Calculated properties

Crystal	Case	Functional	Remark	Result
2H-WS2 (P63/mmc) with Nb on 2% of the W sites (3.7×10²⁰ cm⁻³)	bulk layered crystal, periodic array of neutral dopants, at the undoped r2SCAN+rVV10 lattice, no spin-orbit coupling	r2SCAN on r2SCAN+rVV10 geometries	not checked against measurements	ΔE$_{VBM}$ (doped minus undoped, host cores aligned) 0.044 eV; retained spectral weight at the valence band maximum (VBM) 98 %; Nb contribution to the valence band maximum 2.3 %; ΔE$_{C}$ on doping (host-core aligned) 0.019 eV; fraction of spectral weight preserved at the conduction band edge 99 %; Nb character of the CBM 0.5 %
GaAs (F-43m) with Si on 3.7% of the As sites (8.1×10²⁰ cm⁻³)	periodic array of neutral dopants, at the undoped r2SCAN lattice, no spin-orbit coupling	LAK on r2SCAN geometries	not checked against measurements	ΔE$_{VBM}$ (doped minus undoped, host cores aligned) 0.131 eV; retained spectral weight at the valence band maximum (VBM) 94 %; Si contribution to the valence band maximum 5.3 %; ΔE$_{C}$ on doping (host-core aligned) 0.079 eV; fraction of spectral weight preserved at the conduction band edge 93 %; Si character of the CBM 0.4 %